the gas-phase dissociative ionization e⁻ + AlH2(AsH3) → AlH(AsH3) + H⁺ + 2 e⁻ by ωB97M-V//ωB97X-D3(BJ) (remark: not checked against measurements) → Eth (thermochemical, 0 K) 15.61 eV
gas-phase dissociative electron attachment e⁻ + SnH3Et → SnH2Et + H⁻ by ωB97M-V//ωB97X-D3(BJ) (remark: not checked against measurements) → Eth (thermochemical, 0 K) 2.45 eV
gas-phase dissociative electron attachment e⁻ + SiH2Me2 → SiHMe2 + H⁻ by r2SCAN-D4//ωB97X-D3(BJ) (remark: not checked against measurements) → Eth (thermochemical, 0 K) 3.10 eV
the gas-phase dissociative ionization e⁻ + ZrCl(OH)3 → ZrCl(OH)2 + OH⁺ + 2 e⁻ by ωB97M-V//ωB97X-D3(BJ) (remark: not checked against measurements) → Eth (thermochemical, 0 K) 18.36 eV
gas-phase dissociative ionization e⁻ + AlCl2(OEt) → AlCl2 + OEt⁺ (rearranged) + 2 e⁻ by ωB97M-V//ωB97X-D3(BJ) (remark: not checked against measurements) → Eth (thermochemical, 0 K) 11.11 eV
the gas-phase dissociative electron attachment e⁻ + SbI3 → SbI2 + I⁻ by r2SCAN-D4//ωB97X-D3(BJ) (remark: not checked against measurements) → Eth (thermochemical, 0 K) -0.98 eV
gas-phase dissociative electron attachment e⁻ + ZnMePh → ZnPh⁻ + CH3 by ωB97M-V//ωB97X-D3(BJ) (remark: not checked against measurements) → Eth (thermochemical, 0 K) 2.00 eV
the gas-phase ion-pair formation e⁻ + SiH2(NH2)2 → SiH(NH2)2⁺ + H⁻ + e⁻ by r2SCAN-D4//ωB97X-D3(BJ) (remark: not checked against measurements) → Eth (thermochemical, 0 K) 9.04 eV